{"formula": "the gas-phase dissociative electron attachment e⁻ + SiMeCl → SiCl + CH3⁻", "xc": "CCSD(T)//ωB97X-D3(BJ)", "remark": "not checked against measurements", "thermodynamic threshold (T = 0 K) [eV]": 3.05}